Calculated properties

## a Si dangling bond (backed by two N and one O) near the interface of Si4O5N2 on Si(001), 1.9 Å into the amorphous Si4O5N2 from interface 1, total charge 0, reaction: Si• + H2 → Si-H + H
HISS results
remark: one path at one site in one model; not checked against measurements
forward activation energy: 0.62 eV
activation energy of the reverse reaction: 0.25 eV
ΔE_rxn: 0.37 eV

## pair of neutral O and Cu atoms in vacuum, lowest electronic state found, classical scattering, repulsive part of the potential, vs. center-of-mass energy
scalar-relativistic CCSD(T) results
remark: not checked against measurements
σ_m at 100 eV: 2.14 Å²
σ_m at 300 eV: 1.22 Å²
σ_m at 1000 eV: 0.604 Å²
σ_m at 3000 eV: 0.271 Å²

## amorphous SiO2 surface bearing 4.1 OH groups per nm², reaction O-H* + (O)2TaCl3* → (O)3TaCl2* + HCl (later ligand exchange; following O-H* + TaCl5 → O-TaCl4* + HCl and then O-H* + O-TaCl4* → (O)2TaCl3* + HCl; the grafted Ta is bonded to two O of the surface), 1.45 nm² supercell
r2SCAN+rVV10 results
remark: one patch of a glass that a learned potential made
d(H–Cl) at the TS (bond formed): 1.39 angstrom
d(Ta–O) at the TS (bond formed): 2.14 angstrom
TS bond length of the O–H bond that is cleaved: 1.46 angstrom
TS bond length of the Ta–Cl bond that is cleaved: 2.76 angstrom
lower bound on the size of the imaginary frequency along the reaction coordinate at the TS: 308 cm^-1

## gas-phase electron-impact dissociative ionization RhF3 + e⁻ → F⁺ + RhF2 + 2e⁻
PBE0-D3(BJ)//ωB97X-D3(BJ) results
remark: not checked against measurements
0 K thermochemical threshold energy: 19.95 eV